Computed values

Crystal & Space group & System & Theory & Defect formation enthalpy ΔH$_{f}$ [eV] \\
\hline
Pb$_{2}$K$_{2}$O$_{3}$ & I2$_{1}$3, No. 199 & neutral vacancy on the Pb sublattice, Pb-rich & DFT-r2SCAN & 3.64 \\
Ce$_{2}$SrO$_{4}$ & R-3m, No. 166 & neutral vacancy on the Sr sublattice, Sr-rich & DFT-r2SCAN & 1.22 \\
Ba$_{9}$As$_{2}$Se$_{6}$ & Cmcm, No. 63 & neutral vacancy on the Se sublattice, Se-rich & DFT-r2SCAN & 4.82 \\
Ag2ZnSnTe2S2 & Fmm2 & neutral Ag vacancy, Ag-rich & r2SCAN+rVV10 & 0.05 \\
LiBeVO4 & I-4 & neutral O vacancy, O-rich & r2SCANh & 5.64 \\
alpha-LiGaO2 & R-3m & neutral O vacancy, O-rich & DFT-r2SCAN & 5.61 \\
Fe4Al3 & I4/mmm & neutral Fe vacancy, Fe-rich & DFT-r2SCAN & 1.57 \\
Mo$_{3}$Hf$_{13}$N$_{16}$ & P3m1, No. 156 & neutral vacancy on the N sublattice, N-rich & DFT-r2SCAN & 1.05 \\
Bi$_{2}$Sr$_{5}$Te$_{2}$ & R-3m, No. 166 & neutral vacancy on the Te sublattice, Te-rich & r2SCAN+rVV10 & 4.64 \\
Mg$_{3}$Bi$_{4}$Te$_{9}$ & C2/m, No. 12 & neutral vacancy on the Mg sublattice, Mg-rich & r2SCAN+rVV10 & 2.08 \\
Sc8Ag4Ga3Sn & P4/mmm & neutral Ga vacancy, Ga-rich & DFT-r2SCAN & 2.00 \\
Pt$_{2}$Co$_{3}$Fe & P2/c, No. 13 & neutral vacancy on the Fe sublattice, Fe-rich & DFT-r2SCAN & 1.41 \\